GGA-PBEsol predicts that Zr2SrPbO6 (No. 123) (remark: doubtful) has a harmonic mean of the directional hole effective masses of 1.587 mₑ.

GGA-PBEsol predicts that NbVLi2O6 (No. 148) has a harmonic mean of the directional hole effective masses of 0.692 mₑ.

RPBE predicts that Ga2InAl5Sb2As6 (No. 6) has a harmonic mean of the directional hole effective masses of 0.298 mₑ.

DFT-LDA predicts that β-HfNBr (R-3m) has a harmonic mean of the directional hole effective masses of 0.965 mₑ.

GFN1-xTB (tight binding) gives TiSi5C6 (No. 146) a harmonic mean of the directional hole effective masses of 3.497 mₑ.

MS2 gives cubic ceric oxide (biaxial ε∥ = -2%, (111) plane) (remark: doubtful) a harmonic mean of the directional hole effective masses of 1.348 mₑ.

GGA-PBEsol predicts that Ba2LaNbO6 (C2/m) (remark: doubtful: the k-points may have missed a band edge, or a crossing of bands) has a harmonic mean of the directional hole effective masses of 3.353 mₑ.

r²SCAN gives Ta3LaO9 (No. 12) (remark: doubtful) a harmonic mean of the directional hole effective masses of 1.647 mₑ.

GLLB-SC gives GeSiN2O (No. 9) (remark: doubtful) a harmonic mean of the directional hole effective masses of 2.586 mₑ.

PW91 predicts that Hf3SnPb2O9 (No. 123) has a harmonic mean of the directional hole effective masses of 0.467 mₑ.

RPBE gives SnZrPb2O6 (No. 99) a harmonic mean of the directional hole effective masses of 1.051 mₑ.

optB88-vdW predicts that Ti3SiO8 (No. 12) has a harmonic mean of the directional hole effective masses of 2.235 mₑ.

DFT-LDA gives ZnGe2O5 (P-1) a harmonic mean of the directional hole effective masses of 2.701 mₑ.

optB88-vdW predicts that SnSrLi2S4 (No. 121) has a harmonic mean of the directional hole effective masses of 0.858 mₑ.

GGA-PBEsol gives calcium nitride fluoride (No. 164) (remark: doubtful) a harmonic mean of the directional hole effective masses of 1.254 mₑ.

GGA-PBE gives trirutile magnesium ditantalate (-1.6% [001] uniaxial strain) a harmonic mean of the directional hole effective masses of 1.956 mₑ.

r²SCAN predicts that FeCsS2 (No. 71) (+0.5% [010] uniaxial strain) has a harmonic mean of the directional hole effective masses of 1.370 mₑ, a largest atomic spin magnetic moment of 3.269 Bohr magnetons, an energy relative to the unstrained structure of 0.089 meV/atom and a uniaxial stress σ (positive in tension) of 0.188 GPa.

GGA-PBE predicts that gallium monophosphide (No. 166) (-2.4% equibiaxial strain in (10-10), other strain components zero) has a harmonic mean of the directional hole effective masses of 0.228 mₑ, an energy relative to the unstrained structure of 15.20 meV/atom and a direction-averaged in-plane stress σip (positive for tension) of -4.905 GPa. Experimentally, unstrained GaP (zincblende, F-43m) has a hole mass of 0.62 m_e.

PBE+D3(BJ) predicts that InSbSe2Te (R3m) (remark: doubtful: the gap is so narrow that the bands may be inverted) has a harmonic mean of the directional hole effective masses of 0.447 mₑ.

PBE+D3(BJ) predicts that SnAl2MgO6 (No. 164) (biaxial ε∥ = -3%, (0001) plane) (remark: doubtful: the gap is so narrow that the bands may be inverted) has a harmonic mean of the directional hole effective masses of 1.071 mₑ.

PBEsol+D3(BJ) predicts that Mg4CdS4Te (No. 160) has a harmonic mean of the directional hole effective masses of 0.333 mₑ, a Voigt–Reuss–Hill shear modulus of 5.87 GPa, a Young's modulus (Voigt–Reuss–Hill average) of 16.98 GPa, a C11 of 78.06 GPa and a C12 of 48.74 GPa.

GGA-PBE predicts that HfZr3O8 (Immm) has a harmonic mean of the directional hole effective masses of 2.041 mₑ.

GGA-PBE gives Sc2Y2La2O9 (No. 156) (fixed La2Y2Lu2O9 cell) (remark: doubtful) a harmonic mean of the directional hole effective masses of 5.319 mₑ.

WC gives divanadium pentoxide (No. 8) (remark: doubtful) a harmonic mean of the directional hole effective masses of 1.602 mₑ.

GGA-PBEsol predicts that Ga4InN5 (No. 160) (+3% equibiaxial strain in (0001), other strain components zero) has a harmonic mean of the directional hole effective masses of 0.277 mₑ, an energy relative to the unstrained structure of 25.82 meV/atom and a direction-averaged in-plane stress σip (positive for tension) of 10.40 GPa.

GGA-PBE predicts that hafnium titanate (No. 18) has a harmonic mean of the directional hole effective masses of 2.101 mₑ.

r²SCAN predicts that α-trigermanium tetranitride (biaxial ε∥ = +1%, (10-10) plane) (remark: doubtful) has a harmonic mean of the directional hole effective masses of 1.406 mₑ.

r²SCAN predicts that Cd6TeS3Se2 (No. 8) (remark: doubtful) has a harmonic mean of the directional hole effective masses of 0.381 mₑ.

GGA-PBE predicts that SnSiGeO6 (No. 3) (remark: doubtful) has a harmonic mean of the directional hole effective masses of 2.716 mₑ.

GLLB-SC predicts that TiSi2O6 (C2) has a harmonic mean of the directional hole effective masses of 3.367 mₑ.

DFT-LDA predicts that Al2SeS (No. 187) has a harmonic mean of the directional hole effective masses of 0.465 mₑ, a Voigt–Reuss–Hill shear modulus of 20.67 GPa, a Young's modulus (Voigt–Reuss–Hill average) of 51.74 GPa, a C11 of 105.7 GPa and a C12 of 27.97 GPa.

LDA (VWN) gives SnZrS2Se2 (No. 156) a harmonic mean of the directional hole effective masses of 0.294 mₑ.